Crystal  Symmetry  Case  Theory  Remark  Result
free-standing TiO2 in the rutile structure (P42/mnm, (001) slab, thickness = 7 cation layers)  -  clean slab  LDA on r2SCAN+rVV10 geometries  not checked against measurements  surface energy (mean of both faces) 1.82 J/m2; magnitude of the difference between its faces' vacuum levels 0.00 eV
unsupported (100) nanosheet comprising 8 cationic layers of t-HfO2 (P42/nmc)  -  indexed with a = 3.6 Å, b = 3.6 Å, c = 5.2 Å, coverage of 3 HF per 37 Å² on each surface  PBEsol on r2SCAN+rVV10 geometries  not checked against measurements; it may have no barrier to the lower form; only metastable  surface energy (mean of both faces, relative to the crystal and free HF at 0 K) -0.77 J/m2; energy relative to the bulk monoclinic (P21/c) phase and free HF at 0 K -85.5 meV per cation
isolated slab with 8 metal-atom layers built from bulk P21/c ZrO2 in the (-101) orientation  -  1 × (2 N replacing 3 O) per surface in a 35 Å² cell  HSE06 on r2SCAN+rVV10 geometries  not checked against measurements  surface energy (mean of both faces, relative to the crystal and free NH3 and H2O at 0 K) 3.16 J/m2; energy relative to the bulk monoclinic (P21/c) phase and free NH3 and H2O at 0 K 872.9 meV per cation; energy change from the bare film (per 3 O replaced by 2 N, taking up NH3 and giving off H2O, negative if favorable) 3.965 eV; magnitude of the difference between its faces' vacuum levels 0.00 eV; change in ionisation energy from the bare film (from the bulk band edge, mean of both faces) 0.26 eV
β-Ga2O3 film (C2/m phase, (001) orientation, free-standing, 5 cation layers)  -  orientation given in the axes of a 12.2 × 3.0 × 5.8 Å cell, both faces clean  LDA on r2SCAN+rVV10 geometries  not checked against measurements  surface energy (mean of both faces) 1.63 J/m2; energy relative to the bulk β (C2/m) phase 379.4 meV per cation; magnitude of the difference between its faces' vacuum levels 0.12 eV
a free-standing (111) film of 5 cation layers cut from monoclinic (P21/c) Hf0.5Zr0.5O2  -  Hf and Zr in alternate planes, 2×1 cell, bare  one-shot HSE06 on r2SCAN+rVV10 orbitals and geometries  not checked against measurements  surface energy (mean of both faces) 1.29 J/m2; energy relative to the bulk monoclinic (P21/c) phase 395.5 meV per cation
RuSi  Pm-3m  (100) surface plane, outer planes as cut: Si/Ru/Si/Ru at depths of 0.0/1.5/2.9/4.4 Å  rev-vdW-DF2  not checked against measurements  surface energy (at mid-range chemical potentials) 3.03 J/m2; surface energy (Si-poor limit) 3.29 J/m2; surface energy (Si-rich limit) 2.76 J/m2
Al3Ti  I4/mmm  (001) surface plane, outer planes as cut: Al2/AlTi/Al2/AlTi at depths of 0.0/2.2/4.3/6.5 Å, axes: 3.8 × 3.8 × 8.6 Å  r2SCAN+rVV10//rev-vdW-DF2  not checked against measurements  surface energy (at mid-range chemical potentials) 1.65 J/m2
Al3Nb  I4/mmm  (101) surface plane, outer planes as cut: Al/Al/Al/Nb at depths of 0.0/0.9/1.8/2.6 Å, axes: 3.8 × 3.8 × 8.6 Å  optB88-vdW//rev-vdW-DF2  not checked against measurements  surface energy (at mid-range chemical potentials) 1.80 J/m2